With optB88-vdW//rev-vdW-DF2, we obtain for the reaction CH3CH(CH3)OH* → CH3C(CH3)OH* + H* on Rh(111) precovered with 1.9 (Cp) per nm² (1.57 nm² cell) (remark: the same calculation in rev-vdW-DF2 missed its lab check on clean surfaces' barriers; any barrier to entering the layer is left out) an energy of the transition state relative to the gas-phase reactant of 0.06 eV.

With RPBE//rev-vdW-DF2, we obtain for the reaction Ru(CH3)Cp(CO)2* → RuCp(CO)2* + CH3* on Ru(0001) precovered with 1.9 (Cp) per nm² (surface cell area 1.59 nm²) an energy of the transition state relative to the gas-phase reactant of 0.77 eV.

With rev-vdW-DF2, we obtain for the decomposition Mo((CH3)3CN)2(N(CH3)2)2(a) → Mo((CH3)3CN)2(CH3NCH2)(N(CH3)2)(a) + H(a) on pre-covered Mo(110), 9.1 CO nm⁻² (surface cell area 1.75 nm²) (remark: this method missed its lab check on clean surfaces' barriers; any barrier to entering the layer is left out) an energy of the transition state relative to the gas-phase reactant of -0.75 eV.